Q: What does r2SCAN+rVV10 give for the reaction Ru(EtCp)* + H2 → RuH* + EtCpH on amorphous Si3N4 with 4.3 NH2 and 4.3 NH per nm², carrying the product of N-H* + Ru(EtCp)(dmpd) → N-Ru(EtCp)* + Hdmpd (surface cell area 1.16 nm²) (remark: its edge-sharing tetrahedra may be unusually reactive; one patch of a glass that a learned potential made; the precursor's own reaction is doubtful; the reference surface relaxed to a lower form; the slab has a lower form; the surface rearranged as it relaxed)?
A: The final-state (FS) bond length of the new Ru–H bond is 1.55 Å.

Q: What does r2SCAN+rVV10 give for the reaction Ru(dmbd)(CO)2* + H2 → Ru(dmbd)(CO)(H2)* + CO (with the co-reactant's H-H bond parted) on amorphous Al2O3 (7.2 OH/nm²) after the reaction Ru(dmbd)(CO)3 → Ru(dmbd)(CO)2* + CO (surface cell area 1.11 nm²) (remark: one patch of a glass that a learned potential made; the slab has a lower form)?
A: The final-state (FS) bond length of the new Ru–H bond is 1.57 Å.

Task: estimate the r2SCAN+rVV10 result for the reaction Ru(EtCp)* + H2 → RuH* + EtCpH on surface product of Ru(CpEt)2 + O-H* → O-Ru(CpEt)* + HCpEt on a-TiO2 with 4.1 OH sites per square nanometer (surface cell area 1.46 nm²) (remark: one patch of a glass that a learned potential made; other bonds change too).
Answer: final-state (FS) bond length of the new Ru–H bond 1.55 Å